First-principles data

## ferroelectric orthorhombic HfO2, (Al_Hf–v_O) defect complex, minimum-energy configuration at every charge state
DD-r2SCAN results
remark: not checked against measurements
relaxation volume (charge -1, Fermi level at the valence band top): -6.1 Å³
relaxation volume (charge -1, Fermi level at the conduction band bottom): -7.9 Å³
slope of the formation energy with tensile biaxial strain in the (001) plane (charge -1, Fermi level at the valence band top): 90 meV/%
slope of the formation energy with tensile strain under uniaxial stress along [100] (charge -1, Fermi level at the valence band top): 23 meV/%

## CaF2 (Fm-3m), F_i defect, minimum-energy configuration at every charge state
HSE06 results
remark: not checked against measurements
relaxation volume (charge -1, Fermi level at the valence band top): 9.3 Å³
relaxation volume (charge -1, Fermi level at the conduction band bottom): -2.9 Å³
slope of the formation energy with tensile biaxial strain in the (001) plane (charge -1, Fermi level at the valence band top): -71 meV/%
slope of the formation energy with tensile strain under uniaxial stress along [110] (charge -1, Fermi level at the valence band top): -18 meV/%

## C-type Sc2O3, (H_i–H_i) defect complex, minimum-energy configuration at every charge state
DD-r2SCAN results
remark: the pair may not be bound; not checked against measurements
relaxation volume (charge +2, Fermi level at the valence band top): 5.5 Å³
relaxation volume (charge +2, Fermi level at the conduction band bottom): 8.1 Å³
slope of the formation energy with tensile biaxial strain in the (001) plane (charge +2, Fermi level at the valence band top, minimum over orientations): -110 meV/%
slope of the formation energy with tensile biaxial strain in the (001) plane (charge +2, Fermi level at the valence band top, maximum over orientations): -52 meV/%
slope of the formation energy with tensile strain under uniaxial stress along [110] (charge +2, Fermi level at the valence band top, minimum over orientations): -61 meV/%
slope of the formation energy with tensile strain under uniaxial stress along [110] (charge +2, Fermi level at the valence band top, maximum over orientations): -18 meV/%

## B2 AlRu, Ta_Ru defect
GGA-PBEsol results
remark: not checked against measurements
relaxation volume: 6.9 Å³
slope of the formation energy with tensile biaxial strain in the (001) plane: -99 meV/%
slope of the formation energy with tensile strain under uniaxial stress along [100]: -34 meV/%

## 4H-SiC, Fe_Si defect, minimum-energy configuration at every charge state
HSE06 results
remark: the spin is unsure; not checked against measurements
relaxation volume (charge +1, Fermi level at the valence band top): 2.1 Å³
relaxation volume (charge +1, Fermi level at the conduction band bottom): 2.5 Å³
slope of the formation energy with tensile biaxial strain in the (001) plane (charge +1, Fermi level at the valence band top): -22 meV/%
slope of the formation energy with tensile strain under uniaxial stress along [100] (charge +1, Fermi level at the valence band top): -9 meV/%

## hafnon (HfSiO4), (v_O–H_i) defect complex, minimum-energy configuration at every charge state
r²SCAN results
remark: not checked against measurements
relaxation volume (charge -1, Fermi level at the valence band top): -1.4 Å³
relaxation volume (charge -1, Fermi level at the conduction band bottom): -5.3 Å³
slope of the formation energy with tensile biaxial strain in the (001) plane (charge -1, Fermi level at the valence band top): 86 meV/%
slope of the formation energy with tensile strain under uniaxial stress along [100] (charge -1, Fermi level at the valence band top, minimum over orientations): -15 meV/%
slope of the formation energy with tensile strain under uniaxial stress along [100] (charge -1, Fermi level at the valence band top, maximum over orientations): 97 meV/%

## MgO (Fm-3m), Cr on Mg's site, in its lowest form at each charge
r²SCAN results
remark: not checked against measurements
relaxation volume (charge +1, Fermi level at the valence band top): -0.8 Å³
relaxation volume (charge +1, Fermi level at the conduction band bottom): 9.0 Å³

## A-type La2O3, (Fe_La–v_La) defect complex, in the lowest-energy configuration along its migration path
HSE06 results
remark: a rival form or path lies close; not checked against measurements
relaxation volume (charge -3, Fermi level at the valence band top): 1.6 Å³
relaxation volume (charge -3, Fermi level at the conduction band bottom): -0.9 Å³